[DFT (PBEsol)] Cu4In2SnSb (space group Pm): bulk modulus = 89 GPa
[DFT (PBEsol)] ScIn3Si4O14 (space group R-3m): bulk modulus = 248 GPa
[DFT (r2SCAN)] TiV2WSi2 (space group Pm): bulk modulus = 193 GPa
[PET-MAD-S 1.6 (machine-learned potential)] Zr2BTe (space group P63/mmc): bulk modulus = 114 GPa
[DFT (PBEsol)] Cs2PtI2Br2 (space group Pmm2): bulk modulus = 9 GPa
[PET-OMat-S (machine-learned potential)] V4Ni5 (space group I4/mmm): bulk modulus = 197 GPa
[r²SCAN+D3(BJ)] H6SeSBr2 (space group R3m) (remark: doubtful: it relaxed to a cell whose proportions differ from the given one's by over 8%): bulk modulus = 18 GPa
[DFT (PBEsol)] TiRhP (space group F-43m): bulk modulus = 189 GPa
[PET-OMat-S (machine-learned potential)] Ta3TiC2Sn2 (space group P3m1): bulk modulus = 156 GPa
[DFT (PBEsol)] MgY2S3 (space group P-3m1): bulk modulus = 90 GPa
[SevenNet-0 (machine-learned potential)] In7N2PAs4 (space group Imm2): bulk modulus = 56 GPa
[rVV10] ordered GaSe0.25S0.75 (space group C2/m): bulk modulus = 34 GPa
[PET-OMat-S (machine-learned potential)] TaNb4Se2S2 (space group C2/m): bulk modulus = 124 GPa
[PET-OMat-S (machine-learned potential)] ZrCu2Ga (space group P63/mmc): bulk modulus = 122 GPa
[DFT (r2SCAN)] ZnGa2Se2S2 (space group P-42m): bulk modulus = 55 GPa
[SevenNet-0 (machine-learned potential)] Zr3Co8In (space group P3m1): bulk modulus = 162 GPa